Computed values

Si(100)-(2×1) with the dangling bond of each dimer atom saturated by H, band of the Si-H stretch of SiH bonded to three Si (2 modes per cell) at the reacting site before the step Si-H* + SiMe3Cl → Si-SiMe3* + HCl, A_cell = 1.2 nm² by DFT-PBEsol -> mean length of the bonds involved in the stretch 1.506 angstrom
alpha-cristobalite SiO2 (101) surface carrying 4.9 × 10¹⁴ single silanols/cm², band of the O-H stretch of weakly hydrogen-bonded OH bonded to Si (the lower in wavenumber of 2 such; one mode per cell) at the reacting site before the step Hf-O-H* + HfCl4 → Hf-O-HfCl3* + HCl (earlier: HfCl4 binds at O-H and loses Cl as HCl, then H2O replaces the grafted group's Cl with OH, releasing HCl (three times)), A_cell = 1.6 nm² by DFT-PBEsol -> mean length of the bonds involved in the stretch 0.985 angstrom